Simulation summary

Calculations on Au₂RbS₄Tl in P4/mnc, no. 128 with HSE06 yield a calculated E_gap of 1.61 eV.